{"compound": "TiN(100) with Ni in place of one Ti atom 2.2 Å below the surface", "method": "rev-vdW-DF2", "remark": "this method missed its lab check on pure metals", "E_sub (Ni replacing Ti, vs. solid Ti and FM solid Ni) [eV]": 4.12, "energy change on moving the impurity to this site from an equivalent site 4.2 Å below the surface [eV]": -0.41}
{"compound": "Ir substituting for one Si atom in the top layer of Si/Ti-terminated TiSi(210)", "system": "b shortest, a longest axis (b < c < a)", "method": "RPBE on rescaled rev-vdW-DF2 geometries", "remark": "the same calculation in rev-vdW-DF2 missed its lab check on pure metals", "E_sub (Ir replacing Si, solid Ir and Si as references) [eV]": 0.91, "energy change on moving the impurity to this site from an equivalent site 5.0 Å below the surface [eV]": 0.28}
{"compound": "V on Nb's site in amorphous NbN", "system": "mean over sites", "method": "r2SCAN meta-GGA", "remark": "not checked against measurements; a learned potential made the glass", "substitution energy relative to bulk V and bulk Nb [eV]": 0.21}
{"compound": "Ga on Ti's site in amorphous Ti47N33O20", "system": "mean over sites", "method": "r2SCAN meta-GGA", "remark": "not checked against measurements; a learned potential made the glass", "substitution energy relative to bulk Ga and bulk Ti [eV]": 3.94}
{"compound": "Si/Ti-terminated C54-TiSi₂(131) with one Ti atom at 2.8 Å depth replaced by Sb", "system": "a < b < c setting, Sb relaxes off-site", "method": "RPBE on rescaled rev-vdW-DF2 geometries", "remark": "the same calculation in rev-vdW-DF2 missed its lab check on pure metals; a host atom moved far off its site", "substitution energy of Sb for Ti (Sb referenced to gas-phase SbH₃ minus 3/2 H₂, Ti to solid Ti) [eV]": 3.42, "energy change on moving the impurity to this site from an equivalent site 4.6 Å below the surface [eV]": -0.05}
{"compound": "substitutional Ru on the Ta site 0.9 Å below the N-terminated ε-TaN(101̄1) surface", "method": "r2SCAN+rVV10 on rescaled rev-vdW-DF2 geometries", "remark": "the same calculation in rev-vdW-DF2 missed its lab check on pure metals", "E_sub (Ru replacing Ta, solid Ru and Ta as references) [eV]": 2.23, "energy change on moving the impurity to this site from an equivalent site 3.3 Å below the surface [eV]": -0.90}
{"compound": "W(100) with one top-layer W atom replaced by H", "system": "H at the side of the vacancy, vacancy formation included", "method": "RPBE on rescaled rev-vdW-DF2 geometries", "remark": "the same calculation in rev-vdW-DF2 missed its lab check on pure metals; metastable, as the impurity lies lower away from the site", "ΔE_sub for H replacing W, gas-phase ½ H₂ and solid W references [eV]": -0.03, "energy change on moving the impurity to this site from an equivalent site 4.6 Å below the surface [eV]": -3.42}
{"compound": "single In-for-Si substitution 3.8 Å under the mixed Co–Si termination of CoSi₂(110)", "method": "rev-vdW-DF2", "remark": "this method missed its lab check on pure metals", "substitution energy of In for Si (In referenced to gas-phase InH₃ minus 3/2 H₂, Si to solid Si) [eV]": -0.21}
{"compound": "As in place of one Al atom 2.9 Å below the Al-terminated NiAl(100) surface", "method": "rev-vdW-DF2", "remark": "this method missed its lab check on pure metals; the clean slab may be magnetic", "substitution energy of As for Al (As referenced to gas-phase AsH₃ minus 3/2 H₂, Al to solid Al) [eV]": 0.88}
{"compound": "single Pd_Si defect 1.9 Å beneath the Si-terminated PtSi(011) surface", "system": "lattice constants ordered b < a < c", "method": "RPBE on rescaled rev-vdW-DF2 geometries", "remark": "the same calculation in rev-vdW-DF2 missed its lab check on pure metals", "E_sub (Pd replacing Si, solid Pd and Si as references) [eV]": 1.02, "energy change on moving the impurity to this site from an equivalent site 5.1 Å below the surface [eV]": 0.12}
{"compound": "Si/Ti-terminated Ti₅Si₃(0001) with one Si atom 5.1 Å below the surface replaced by Ge", "method": "rev-vdW-DF2", "remark": "this method missed its lab check on pure metals; run without spin, though it may be magnetic", "E_sub (Ge replacing Si, solid Ge and Si as references) [eV]": 0.15}
{"compound": "Ag substituting for Ta in amorphous Ni₅₀Ta₅₀", "system": "site-averaged", "method": "RPBE on r2SCAN geometries", "remark": "not checked against measurements; a learned potential made the glass; only 2 sites gave a value", "substitution energy relative to bulk Ag and bulk Ta [eV]": 0.87}
{"compound": "Ta substituting for Ti in amorphous Ti₃₈B₂₅N₃₇", "system": "site-averaged", "method": "r2SCAN meta-GGA", "remark": "not checked against measurements; a learned potential made the glass", "substitution energy relative to bulk Ta and bulk Ti [eV]": 1.20}
{"compound": "single Pd-for-Si substitution 3.0 Å under the mixed Co–Si termination of CoSi(100)", "method": "rev-vdW-DF2", "remark": "this method missed its lab check on pure metals; the clean slab may be magnetic", "E_sub (Pd replacing Si, solid Pd and Si as references) [eV]": 2.07}